First-principles data

With DFT (r2SCAN), we obtain for LiSr2(CN2)I3 [Fd-3m, cubic] a nearest-neighbour C–N distance of 1.23 angstrom, a nearest-neighbour Sr–N distance of 2.63 angstrom and a nearest-neighbour Li–I distance of 2.93 angstrom.

Calculations on Na3MoBr7 [Cm, monoclinic] with r²SCAN+U+rVV10 shifted to the HSE06 gap yield a long-wavelength refractive index of 1.94, an electronic part of the relative permittivity (ε_el) of 3.75, a RI at 589 nm of 1.83, a long-wavelength Δn of 0.208, a birefringence at 589 nm of 0.384 and a direct absorption edge (α = 1 μm⁻¹) of 1.46 eV.

With DFT (r2SCAN), we obtain for V6Mo5Ru [Immm] a volume-normalized absorption cross section of a small nanosphere in water (400–700 nm) of 9.5 μm²/μm³ and a volume-normalized absorption cross section of a small nanosphere in water (700–1350 nm) of 3.8 μm²/μm³.

Calculations on Y2C [Fd-3m, cubic] with DFT (r2SCAN) yield an electric field gradient (EFG) V_zz at yttrium nuclei of -1.34 ×10²¹ V/m², a (V_xx − V_yy)/V_zz at the Y site of 0.00, an electric field gradient (EFG) V_zz at carbon nuclei of -0.72 ×10²¹ V/m² and a (V_xx − V_yy)/V_zz at the C site of 0.00.

With DFT (r2SCAN), we obtain for Cu2FeInS4 [I-42m] an electric field gradient (EFG) V_zz at copper nuclei of -0.81 ×10²¹ V/m², a (V_xx − V_yy)/V_zz at the Cu site of 0.20, a size of the Cu NMR quadrupolar coupling C_Q of 4.30 MHz, a highest Cu NQR frequency of 2.17 MHz, an electric field gradient (EFG) V_zz at iron nuclei of -0.78 ×10²¹ V/m² and a (V_xx − V_yy)/V_zz at the Fe site of 0.34.

Calculations on Pt2B [Fddd] with DFT (r2SCAN) yield a plasma frequency of 5.58 eV, a Fermi-surface rms average of v_F of 7.57 ×10⁵ m/s, a ρ·λ of 13.1 ×10⁻¹⁶ Ω m², a smallest principal plasma frequency of 5.42 eV, a Drude plasma energy (maximum over directions) of 5.87 eV and a ρλ product along the best axis of 13.0 ×10⁻¹⁶ Ω m².

Calculations on La5Bi2O12 [C2/m, monoclinic] with DFT (r2SCAN) yield a ⟨q_Bader⟩(La) of 2.16 e, a ⟨q_Bader⟩(Bi) of 2.37 e and a ⟨q_Bader⟩(O) of -1.30 e.

Calculations on Zr3Fe7ZnAl [R3m, rhombohedral] with DFT (r2SCAN) yield a Zr 4d partial density of states at the Fermi level per eV per Zr atom of 0.50, a Fe 3d partial density of states at the Fermi level per eV per Fe atom of 0.37, a Zn 3d partial density of states at the Fermi level per eV per Zn atom of 0.027 and an Al 3p partial density of states at the Fermi level per eV per Al atom of 0.32.